Calculated properties

stannite Ag₂ZnSiS₄; HSE06; formation enthalpy -0.58 eV/atom
SrCa2As2 [P-3m1], +1.2% biaxial strain in the (0001) plane; r2SCAN; a 4.868 Å; unit cell dimension c 7.532 Å; calculated density 3.412 g cm⁻³; mean nearest-neighbour distance 3.012 Å; shortest bond length from Ca to its first coordination sphere 2.926 Å; d_max from Ca to its first coordination shell 3.053 Å
rubidium potassium selenide (RbKSe) [P4₂/mmc]; WC; computed E_gap 1.81 eV
Li₂RuGa₃ intermetallic [R3̄m]; r2SCAN+SOC; computed E_gap 0.00 eV
tin germanide (SnGe) [Cm]; PET-MAD-S 1.6 (machine-learned potential); mean atomic volume 29.2 Å^3/atom
TiW₄ intermetallic [R3̄m], at the lattice parameters of TiTa₄; PBEsol; lowest optical phonon frequency at Γ (imaginary shown as negative) 132.6 cm⁻¹
beryllium zinc selenide (Be₃ZnSe₄) [P4̄3m]; PBEsol; mean atomic volume 18.2 Å^3/atom
NiPtAg2O4 [P2/m], -3% uniaxial strain along [010]; DSH (remark: doubtful: the k-points may have missed a band edge, or a crossing of bands); computed E_gap 2.27 eV
ferruccite (NaBF₄) [Cmcm]; HSE06; computed direct band gap 10.48 eV
cesium thallium iodide (CsTl₂I₃) [P3̄m1], at the lattice parameters of CsK₂I₃; HSE06 (remark: without LO-TO splitting); ω_max(Γ) 77 cm⁻¹
Y₂Ni₂Cu intermetallic [Immm]; PET-OMat-S (machine-learned potential); formation enthalpy -0.40 eV/atom
gallium tin oxide (GaSnO₃) [P3̄1m]; PET-OMat-S (machine-learned potential); elastic modulus C44 25.81 GPa; VRH Poisson's ratio 0.314; longitudinal sound velocity vl (polycrystalline) 5.388 km/s; S-wave velocity of the polycrystalline material 2.805 km/s; θD from elastic constants 376.4 K
Zn₂Sn₂Se₃Te [Cm]; PBEsol; computed E_gap 0.22 eV
LaAuS2 [Pnnm]; PBEsol; mean atomic volume 24.5 Å^3/atom
SnPt2S2Se4 [Cm]; BEEF-vdW (remark: doubtful: it relaxed to a cell whose proportions differ from the given one's by over 8%); mean atomic volume 25.3 Å^3/atom
HfPt₂Ga intermetallic [P6₃/mmc]; r2SCAN; mean atomic volume 17.0 Å^3/atom